Crystal  Symmetry  Theory  Result  observed
orthorhombic InZnLi₃Si₂  I2₁2₁2₁  r2SCAN+rVV10  density 3.73 g/cm³; signed distance to the hull of all other phases (positive above) 55 meV per atom; energy of cohesion 2.91 eV per atom  -
orthorhombic MgLi₂Br₄  Cmmm  r2SCAN  density 3.58 g/cm³; signed distance to the hull of all other phases (positive above) 2 meV per atom; energy of cohesion 3.18 eV per atom  -
Tl2BeCl4  I-42m  r2SCAN+rVV10  density 4.95 g/cm³; energy of cohesion 3.39 eV per atom  -
cubic PbMgLi₂  F-43m  r2SCAN  density 5.03 g/cm³; signed distance to the hull of all other phases (positive above) -36 meV per atom; energy of cohesion 2.26 eV per atom; DOS(E_F) 0.08 per eV per atom  -
hexagonal Hg₂Ho  P6/mmm  PBE  density 13.01 g/cm³; signed distance to the hull of all other phases (positive above) 6 meV per atom; DOS(E_F) 0.57 per eV per atom  -
tetragonal Fe₂RaS₄  I422  r2SCAN  density 4.25 g/cm³; energy of cohesion 4.38 eV per atom  -
hexagonal SnNaP  P6₃mc  r2SCAN+rVV10  density 3.80 g/cm³; signed distance to the hull of all other phases (positive above) -40 meV per atom; energy of cohesion 3.11 eV per atom  -
monoclinic FeCoCa₂O₆  P2₁/c  r2SCAN+U  density 4.54 g/cm³; signed distance to the hull of all other phases (positive above) 44 meV per atom; DOS(E_F) 0.02 per eV per atom  -
AgRuF8  C2  PBE  density 3.54 g/cm³; signed distance to the hull of all other phases (positive above) 73 meV per atom; energy of cohesion 3.26 eV per atom  -
cubic Ni₆CrSb  Fm-3m  PBE  density 8.97 g/cm³; signed distance to the hull of all other phases (positive above) 46 meV per atom; energy of cohesion 4.46 eV per atom; DOS(E_F) 0.66 per eV per atom  -
orthorhombic FeOF  Pmn2₁  r2SCAN+rVV10  density 4.66 g/cm³; signed distance to the hull of all other phases (positive above) -2 meV per atom; energy of cohesion 5.03 eV per atom  FeOF (rutile, P42/mnm): density 4.55 g/cm³ (single crystal, X-ray density, X-ray cell)
monoclinic Ti₃GdTe₆  C2/m  r2SCAN+rVV10  density 6.17 g/cm³; energy of cohesion 4.43 eV per atom  -
tetragonal NiTlF₄  I4₁/a  r2SCAN+U  density 5.46 g/cm³; signed distance to the hull of all other phases (positive above) 320 meV per atom  -
tetragonal FeCa₂BaTe₄I  I4/mcm  PBE  density 5.17 g/cm³; signed distance to the hull of all other phases (positive above) 178 meV per atom; energy of cohesion 3.51 eV per atom  -
cubic Pt₄Cu₃CaO₁₂  Im-3  r2SCAN  density 9.46 g/cm³  -
NaTlO2  R-3m  r2SCAN+rVV10  density 8.14 g/cm³; signed distance to the hull of all other phases (positive above) -162 meV per atom; energy of cohesion 3.56 eV per atom  -